DFT results

According to HSE06, oxygen vacancy near the a-ZrO$_{2}$/a-Al$_{2}$O$_{3}$ interface (5.7 Å into the amorphous ZrO2 from interface 1, at a site bonded to 3 Zr) (remark: one site in one model; the glass itself may hold the carrier; a lower structure may be missing; this method missed its lab check) has a +2/+1 trap level above the valence band edge of amorphous ZrO$_{2}$ of 4.23 eV, a CTL (+2/+1) depth below the a-ZrO$_{2}$ CBM of 0.84 eV, a +2/+1 trap level above the valence band edge of amorphous Al$_{2}$O$_{3}$ of 4.25 eV and a CTL (+2/+1) depth below the a-Al$_{2}$O$_{3}$ CBM of 1.19 eV.